Simulation summary

Crystal  Space group  System  Theory  Remark  Result
LiTiV2O6  Cm  -  PET-OMat-S (machine-learned potential)  -  lowest optical phonon at the zone centre (negative if imaginary) 79.73 cm⁻¹
CuNiF4  Cmmm  -  DFT-PBE  doubtful  density of states within about 0.2 eV of the Fermi level 0.598 states/eV per atom; spin polarisation near the Fermi level 93.25 %; largest spin moment on one atom 1.557 μB
Au2NaClBr2  P3m1  at 0.5 GPa  HSE03  -  calculated smallest direct gap 0.843 eV
Au5Sn  R32  -  DFT-PBE  -  density of states within about 0.2 eV of the Fermi level 0.289 states/eV per atom
YAlO3  R-3c  +2.25% biaxial strain in the (0001) plane  DFT-PBEsol  -  energy relative to the unstrained cell 14.73 meV/atom; mean in-plane stress, positive in tension 10.44 GPa
In4TeSeS2  P3m1  -  r²SCAN+D4  -  electron effective mass 0.13 electron masses
wurtzite InSb  -  +3.6% biaxial strain in the (11-20) plane, other dimensions held  rSCAN  -  energy relative to the unstrained cell 25.62 meV/atom; mean in-plane stress, positive in tension 3.083 GPa
Sr3MnAlO6  C2/c  -  PBE+U  -  magnetic moment 0.36 μB per atom
Sn3Si4Ge7  R3m  +1.6% biaxial strain in the (0001) plane  DFT-PBE  -  strain normal to the (0001) plane -0.591 %
Pb2SiGe3  P3m1  -  DFT-PBEsol  -  volume 27.2 Å³ per atom
Y2Mg3Ag5  Amm2  -  DFT-PBEsol  -  formation energy -0.08 eV per atom
Ru3IrO8  C2/m  -0.75% biaxial strain in the (001) plane  DFT (r2SCAN)  -  density of states within about 0.4 eV of the Fermi level 0.488 states/eV per atom; energy relative to the unstrained cell 1.213 meV/atom; mean in-plane stress, positive in tension -2.365 GPa